HSE06 (our DFT code, unrelaxed) run on selenium incorporated in the film on the Si site surrounded by 2 Ti and 2 Si atoms (site 1) in wide sample 9 of silicon contacted with amorphous Ti0.50Si0.50 finished: segregation energy from the bulk = -2.08 eV, shift of the electron barrier = -0.107 eV
PET-MAD (a learned potential) run on S hopping along Si¹⁺-O-Si⁴⁺ at a Si(110)/SiO2 interface, model A (across 28: Si-O-Si 150°) finished: migration barrier = 1.71 eV
r²SCAN (VASP) run on oxygen adsorbed on Pt(111) after dosing 1 L O2 at 450 K finished: adsorption energy of the last O atoms = -1.20 eV, mean O adsorption energy = -1.20 eV
r²SCAN (VASP, on a learned potential's structure, cutoff ev: 450, mesh ang: 32, semicore: True) run on (10-11) grain boundary in Ru with interstitial C at site 1 finished: segregation energy per defect = -0.65 eV
HSE06 + SOC run on P substituting for Si in plane 5 (site 8, 4 Si neighbors) at the a-Ti0.50Si0.50/Si interface, wide sample 1 finished: segregation energy from the bulk = -0.3 eV, shift of the electron barrier = -0.445 eV
HSE06 (our DFT code, unrelaxed, spin orbit: False) run on substitutional B on Si site 2 (3 Hf and 3 Si neighbors) in layer 1 of the a-Hf0.50Si0.50/Si interface (sample 3) finished: segregation energy from the bulk = -1.61 eV, shift of the electron barrier = 0.141 eV
r²SCAN (our DFT code, on a learned potential's structure, mesh ang: 28, transmission mesh ang: 130) run on Σ19(116) boundary in copper with carbon occupying both interstice 1 and the spacious substitutional site finished: specific resistance = 0.395 fΩ m²
a tunnelling model on HSE06 + SOC run on Ga_Ge at the a-Ti0.50(Si,Ge)0.50/Si0.5Ge0.5 contact (plane 3, site 3, 2 Ge + 2 Si neighbours, sample 10) finished: log10 of the contact resistivity in Ω cm² = -9.03
a tunnelling model on HSE06 + SOC run on P for Ge in plane 2 (site 1, with 4 Ge as neighbours) at a contact of amorphous Ni0.50Ge0.50 on Ge, sample 3 finished: log10 of the contact resistivity in Ω cm² = -9.36
r²SCAN (VASP, unrelaxed, k points: 4) run on B dopant occupying void site 2, surrounded by 3 Ti, 2 Ge and 4 Si atoms, in the film of amorphous-Ti0.50(Si,Ge)0.50-on-Si0.5Ge0.5 contact sample 16 finished: segregation energy from the bulk = -0.39 eV, shift of the electron barrier = -0.233 eV
HSE06 + SOC run on a-Ti0.33(Si,Ge)0.67/Si0.5Ge0.5 contact sample 4 with As incorporated on Ge site 4 (layer 3, neighbouring atoms: 1 Ti, 1 Ge, 3 Si) finished: segregation energy from the bulk = -0.43 eV, shift of the electron barrier = -0.369 eV
PET-MAD (a learned potential, grain ang: 16, relaxed ang: 12) run on a Σ11(113) grain boundary in Mo with C in hole 1 and S in hole 3 and its roomy atom taken out finished: segregation energy per defect = -0.81 eV, excess volume = 1.00 Å
r²SCAN (VASP, relaxed) run on substitutional Sb on Si site 3 (4 Co and 2 Si neighbors) in layer 1 of the a-Co0.50Si0.50/Si interface (sample 2) finished: segregation energy from the bulk = -0.94 eV, shift of the electron barrier = -0.160 eV, volume added by the dopant = 9.54 Å³
r²SCAN (our DFT code, on VASP's structure, spin orbit: False) run on silicon contacted by amorphous Zr0.50Si0.50 (sample 2) with Sn in place of Si at site 1 of plane 4 (4 neighboring Si atoms) finished: segregation energy from the bulk = 0.07 eV, shift of the electron barrier = -0.018 eV
r²SCAN (our DFT code, on a learned potential's structure, lead ang: 32, transmission mesh ang: 130) run on Σ11(332) GB in Mo with interstitial C at site 3 and substitutional C and O at the expanded and compressed sites, respectively finished: specific resistance = 1.656 fΩ m²
r²SCAN (our DFT code, unrelaxed, k points: 4) run on B for Si in plane 1 (site 1, with 1 Ti and 4 Si as neighbours) at a contact of amorphous Ti0.50Si0.50 on Si, sample 10 finished: segregation energy from the bulk = -0.79 eV, shift of the electron barrier = 0.178 eV